[B2GP-PLYP-D3(BJ)//ωB97X-D3(BJ)] gas-phase ion-pair formation e⁻ + AlCl2(OtBu) → AlCl2⁻ + OtBu⁺ (rearranged) + e⁻ (remark: not checked against measurements): thermodynamic energy threshold E_thr at 0 K = 8.56 eV
[r2SCAN meta-GGA] Zn_In-H complex near the amorphous Al₂O₃/bixbyite In₂O₃(001) interface, in bixbyite In₂O₃, 3.9 Å from interface 1 (remark: one site in one model; shallow levels aren't counted): lowest-energy charge state throughout the gap of In₂O₃ (bixbyite) = 0.00 e
[r²SCAN on r²SCAN+rVV10 geometries] free-standing rock-salt (Fm-3m) AlN(110) slab with 3 cation layers, without adsorbed species (remark: not checked against measurements; unsure, as the film's gap is nearly or fully closed in r2SCAN+rVV10): surface formation energy (mean of both faces) = 3.89 J m⁻², energy relative to bulk wurtzite (P63mc) = 2188.8 meV per cation, unsigned vacuum potential jump ΔV_vac between opposite faces = 0.00 eV
[DFT (PBEsol)] Si(100)-(2×1) surface made up of H–Si–Si–NH₂ dimers with all NH₂ groups on one side of the row, band of the scissor of NH2 bonded to Hf and Si (one mode per cell) at the reacting site after the step N-H* + HfCl4 → N-HfCl3* + HCl, 1.2 nm² supercell (remark: not checked against measurements; the product may have lower forms): infrared intensity I⊥ (per cell, field perpendicular to the surface plane) = 1.3 km/mol
[transition-state theory on ωB97M-V//r²SCAN+rVV10] β-Si3N4(0001) with 6.0 OH and 6.0 NH per nm², tricarbonyl(1,3-cyclohexadiene)ruthenium adsorbed, 1.50 nm² cell (remark: not checked against measurements; the slab has a lower form): Arrhenius activation energy for molecular desorption (250 °C) = 0.60 eV, 150 °C rate constant for desorption as the intact molecule, as log10(k/s⁻¹) = 10.8, 250 °C rate constant for desorption as the intact molecule, as log10(k/s⁻¹) = 12.2, 350 °C rate constant for desorption as the intact molecule, as log10(k/s⁻¹) = 13.1
[a collision-limit estimate on r²SCAN-D4//PBE0-D3(BJ)] gas-phase reaction SnCl(OH)3 → Sn(OH)3 + Cl (remark: not checked against measurements): log10 k∞ (s⁻¹), upper bound, 200 °C = -22.8, log10 k∞ (s⁻¹), upper bound, 300 °C = -16.0, log10 k∞ (s⁻¹), upper bound, 400 °C = -11.2
[r²SCAN on r²SCAN+rVV10 geometries] SiO₂ (amorphous, densified), one CH4 molecule, at the bottleneck of one simulation cell, within a ring of 9 Si and 9 O, centered 2.17 Å from the nearest atom of the unperturbed glass, shortest contact H···O 2.05 Å (remark: not checked against measurements; the glass is a bond-switching model): Ea for permeation (highest transition state on the easiest route through the glass vs. the free gas) = 2.93 eV, activation energy for diffusion, from the most stable site to the top of the easiest path through the glass = 2.49 eV
[HSE06 on r²SCAN geometries] amorphous Ga-Zn oxide (Ga:Zn = 1:2), O atom (bonded to 1 Ga and 2 Zn; 3.00 Å from the defect) at an O vacancy (charge 0; the missing O was bonded to 2 Ga and 1 Zn; nearest metals Ga at 1.5 Å, Ga at 1.6 Å, Zn at 2.0 Å, Zn at 2.7 Å and Zn at 3.6 Å) (remark: such values missed their lab check; a learned potential made the glass): ¹⁷O quadrupolar coupling constant C_Q = 5.28 MHz
[r2SCAN meta-GGA] a-InGaZnO₄ obtained at a quenching rate of 270 K ps⁻¹, In atom (neighbours O at 2.08, 2.11, 2.14, 2.15 and 2.17 Å; nearest metal Zn at 2.84 Å; 5.93 Å from the defect) at an O vacancy holding one H (charge 0; as H on metal; the missing O was bonded to 2 In and 1 Ga; nearest metals Ga at 1.7 Å, In at 2.3 Å, In at 3.3 Å, Ga at 3.5 Å and Zn at 3.7 Å) (remark: a learned potential made the glass; this form is never the stable one in HSE06): s-channel spin population in the atom's projector augmented-wave sphere = 0.002 electrons, p-orbital spin population in the atom's PAW sphere = -0.001 electrons, d-orbital spin population in the atom's PAW sphere = 0.000 electrons
[DFT-LDA] wurtzite-structure Al₀.₈₃Sc₀.₁₇N with 16.7% of its cation sites occupied by Ga, cell and ions relaxed to zero stress, one Al₃₂Sc₈Ga₈N₄₈ SQS cell, single ferroelectric domain (remark: not checked against measurements): piezoelectric stress coefficient e33 = 1.91 C m⁻², piezoelectric stress coefficient e31 = -0.70 C m⁻², piezoelectric stress coefficient e15 = -0.33 C m⁻², effective piezoelectric stress coefficient e31,f of a clamped film = -1.56 C m⁻²
[r²SCAN+rVV10] H-terminated GaN(000-1), reaction GaCH3(g) + H* → GaH(CH3)* (insertion in a surface bond) at a surface N atom, three out of four top-layer atoms carry H, 1.05 nm² simulation cell: R(Ga-N) in the transition-state geometry, new bond = 3.11 angstrom, R(Ga-H) in the transition-state geometry, new bond = 1.75 angstrom, TS bond length of the N–H bond that is cleaved = 1.58 angstrom, lower bound on the TS imaginary frequency = 1034 cm⁻¹
[PBEsol on HSE06 geometries] 4H-SiC, Cl–vacancy defect pair (ClC–VSi), 4H polytype, charge +1, spin 1, on the hexagonal site of Si and the quasi-cubic site of C, about Cs symmetry, nucleus: Si with 4 C at 1.83 to 1.91 Å, 1.83 Å from the atom with the most spin, mean of 2 alike: net spin within the atom's Voronoi cell = 0.007 electrons
[r²SCAN+rVV10//rev-vdW-DF2] the reaction Ru(chd)* → Ru(cyclo[CH2CHCHCHCHCH])* + H* on Al-terminated RuAl(100), chd: 1,3-cyclohexadiene (remark: this method puts whole depositions too far uphill): reaction energy with each species adsorbed separately = 0.45 eV
[DFT (PBEsol)] monoclinic (P21/c) HfO2 with Be on 6.25% of the cation sites and compensating vacancies on 3.12% of the O sites, stress-free, one quasi-random Hf30Be2O62 cell (remark: not checked against measurements): relative energy with respect to the ferroelectric Pca2_1 phase = -64.3 meV per formula unit
[r²SCAN + Boltzmann transport with a constant mean free path] potassium graphite (KC₈), relaxed using the r2SCAN functional, a the shortest axis and c the longest (remark: this method missed its lab check; so anisotropic that a polycrystal's value can lie far from the mean): apparent carrier density 1/(e·abs(⟨RH⟩)) at 295 K = 1.10 ×10²² cm⁻³, Hall mobility per nanometre of carrier mean free path (T = 295 K) = 2.87 cm² V⁻¹ s⁻¹
[PBE0-D3(BJ)/SMD//B3LYP-D4] aqueous cleavage of the Si-O bond of Si(CH3)2(OSi(CH3)3)-OSi(CH3)3 by acid hydrolysis with H3O⁺, 1 M etchant, +3 explicit H2O, direct reaction, no adduct formed (remark: this method missed its lab check; the vibrations don't confirm a saddle; probably too high, as the hydronium must stay beside the bond): Gibbs energy of the transition state relative to the separated reactants (Si-O forms, Si-O breaks and H transfer, 25 °C) = 91.5 kJ/mol
[B2GP-PLYP-D3(BJ)//ωB97X-D3(BJ)] gas-phase dissociative electron attachment e⁻ + GaMe(OH)2 → GaMe(OH)⁻ + OH (remark: not checked against measurements): thermodynamic energy threshold E_thr at 0 K = 3.19 eV
[r²SCAN with a full core hole] amorphous InGaZnO_x (In/Ga/Zn molar ratio 5/1/6), O atom (neighbours Zn at 1.97 Å (which has 4 O), Zn at 2.06 Å (5 O), In at 2.09 Å (6 O)), pristine, quenched model 3, 1 eV broadening, energies calibrated against the measured ZnO peak (remark: such values missed their lab check; a learned potential made the glass): E_peak (O K-edge XAS, peak 5 of 5) = 546.2 eV
[DD-PBE0 on HSE06 geometries] m-ZrO₂, C–vacancy defect pair (CO–VO), charge -1, spin 1/2, on the O site with 4 Zr at a mean 2.21 Å and the O site with 3 Zr at a mean 2.09 Å, about C1 symmetry, nucleus: Zr with 6 O at 2.04 to 2.28 Å, with the most spin (remark: hardly checked against measurements for such a metal; the orbital term is left out, and may be large; the isotropic part lacks core polarization): ⁹¹Zr dipolar hyperfine term T (A∥ = a_iso + 2T) = -15.3 MHz
[HISS] one F atom replacing one O atom in amorphous In-Zn oxide (In:Zn atomic ratio 2:1) (remark: a learned potential made the glass; not checked against measurements; the sites that gave a value needn't be typical): standard deviation over sites of the reaction energy for filling the O vacancy from ½F₂ (charge 0 when empty, +1 when filled, Fermi level at the CBM) = 0.69 eV
[CCSD(T)//PBE0-D3(BJ)] gas-phase reaction InH2(OiPr) → InH + iPrOH (remark: not checked against measurements): ΔH^‡(298 K), single step = 176.6 kJ/mol
[RPBE on r²SCAN geometries] orthorhombic TiGe₂ in #70, slip along [010] on the (101) plane, slip between adjacent atomic layers 1.03 Å apart, cell setting with b < a < c (remark: not checked against measurements): unstable stacking fault energy γ_usf with in-plane relaxation also allowed = 1455 mJ/m²
[DFT-LDA] Pca2₁ ZrO₂ with 6.25% Fe on cation sites, compensated by vacancies on 1.56% of O sites, fully relaxed, one Zr₃₀Fe₂O₆₃ SQS, uniform switching through the tetragonal P4_2/nmc structure (remark: the same calculation in r2SCAN+rVV10 missed its lab check; real films switch at far lower fields): theoretical intrinsic coercivity from the steepest slope of the polarization-reversal path, forward = 9.0 MV/cm, intrinsic Ec from the steepest slope of the path (backward) = 7.2 MV/cm
[r2SCAN meta-GGA] B20 CoSi in P213, Co on Si's site (remark: not checked against measurements): lowest eigenvalue of the elastic dipole tensor (positive for lattice expansion) = 2.3 eV, middle principal value of the elastic dipole tensor Pij (positive = expands the crystal) = 2.3 eV, P1 (elastic dipole principal values ordered P1 ≥ P2 ≥ P3, positive for dilatation of the crystal) = 8.3 eV
[DFT (PBEsol)] wurtzite-structure AlN with 16.7% of its cation sites occupied by La, (0001) film, +3% biaxial strain, one Al₄₀La₈N₄₈ SQS (remark: the same calculation in r2SCAN+rVV10 missed its lab check): ordinary component of the high-frequency dielectric tensor, E ⊥ c = 5.68, high-frequency relative permittivity ε∞ along c = 5.78
[HSE06 (partly with r²SCAN force constants) + T-matrix and Boltzmann transport] zinc-blende GaAs in F-43m, interstitial Si, charge +2, no free-carrier scattering, 1e20 defects/cm³ (remark: the same calculation in r2SCAN missed its lab check on dopants that give free carriers; the defect's scattering is probably a little low; from a small supercell, whose images affect the defect strongly): decrease in the lattice contribution to the thermal conductivity at 300 K = 36 %, extra thermal resistivity at T = 300 K = 12 m K/kW
[transition-state theory on r²SCAN+rVV10] bare Mo(110), bis(ethylcyclopentadienyl)ruthenium adsorbed on a full inhibitor layer of (dimethylamino)trimethylsilane (bound by SiMe3(NMe2) → SiC5H14N* + ½ H2; 2.0 per nm²), less one molecule per cell,, 1.54 nm² cell, gas at 10 Pa (remark: not checked against measurements; with estimated vibrations): log10 θ_mol,eq (fractional, non-reactive) at 250 °C = 0.0
[binary-encounter-Bethe (BEB) theory on Hartree-Fock orbitals with an ωB97M-V threshold] gaseous AlH(OMe), name: hydrido(methoxo)aluminium (remark: not checked against measurements): total EI cross section (8 eV) = 0.0804 Å², total EI cross section (10 eV) = 0.491 Å², total EI cross section (12 eV) = 0.840 Å², total EI cross section (15 eV) = 1.78 Å², total EI cross section (20 eV) = 3.46 Å², total EI cross section (30 eV) = 5.82 Å²
[r²SCAN+rVV10] Hf₀.₅Zr₀.₅O₂:Ce (Pca2₁, Ce on 18.8% of cation sites), stress-free, one Hf₁₃Zr₁₃Ce₆O₆₄ SQS, monodomain, 1 = long axis, 3 = polarization direction with fluorite as the nonpolar reference (remark: not checked against measurements): elastic stiffness C11 = 350 GPa, elastic stiffness C22 = 389 GPa, elastic stiffness C33 = 379 GPa, elastic stiffness C23 = 141 GPa, elastic stiffness C13 = 121 GPa, elastic stiffness C12 = 149 GPa
[r2SCAN meta-GGA] amorphous In-Ga-Zn oxide (In:Ga:Zn = 2:3:1), H atom (no metal; nearest O at 2.39 and 2.41 Å; H at 0.748 Å) at an O vacancy holding two H (charge +1; as H2; the missing O was bonded to 1 In, 2 Ga and 1 Zn; nearest metals Ga at 2.1 Å, Ga at 2.3 Å, In at 2.4 Å, Zn at 2.8 Å and Ga at 3.4 Å) (remark: not checked against measurements; a learned potential made the glass; this form is never the stable one in HSE06): Fermi contact term of the ¹H hyperfine interaction = 14.3 MHz, principal value of A(¹H) with the smallest magnitude = 11.0 MHz, principal hyperfine parameter Aii of ¹H (second largest in magnitude) = 13.9 MHz, strongest principal hyperfine coupling to the hydrogen-1 nucleus = 18.0 MHz
[rev-vdW-DF2] the reaction Ru(tmm)* → Ru(CH2C(CH)CH2)* + H* on Ru(10-11), tmm: trimethylenemethane: C-H bond length in the transition state (breaking bond) = 1.59 angstrom, rigid-slab imaginary frequency at the first-order saddle point, given as a positive number = 942 cm⁻¹, net atomic Bader charges summed over the adsorbate in the transition state = -0.51 e, zero-point energy correction to the forward activation energy = -0.16 eV
[r2SCAN meta-GGA] rhombohedral Ca₃Ag₂Al₇ in #166: unit-cell parameter a referred to hexagonal axes = 5.609 angstrom, c_hex = 26.682 angstrom